First-principles data

[optB88-vdW//rev-vdW-DF2] Rh(CH2CHCH2)(CO)2* → Rh(CH2CHCH)(CO)2* + H* elementary reaction on Si-terminated MnP-type RhSi ((011) facet, axes b < a < c) with an I precoverage of 7.6 per nm², 1.58 nm² cell (remark: the same calculation in rev-vdW-DF2 missed its lab check on clean surfaces' barriers; an adsorbed state may be short-lived; the layer rearranges into a higher form than its reference, and a lower one may exist; only an estimate, as no saddle converged): activation energy (E_a) relative to the adsorbed reactant state = 3.14 eV